DFT-r2SCAN predicts that Sr$_3$Au$_4$Ga$_4$ (Immm, orthorhombic) has a calculated band gap of 0.0 eV.

DFT-r2SCAN predicts that the (100) surface plane of Bi$_2$Si$_2$O$_7$ (P2$_1$/c, monoclinic) has an ionization energy of 4.2 eV.

r²SCAN+rVV10 predicts that the (010) surface plane of In$_3$AsP$_2$ (Cc, monoclinic) has a surface energy of 0.8 J/m2.

r²SCAN+rVV10 predicts that Dy$_2$O$_2$(SO$_4$) (C2/c, monoclinic) has a density of 7.25 g/cm³ and an energy above competing phases of -86 meV/atom.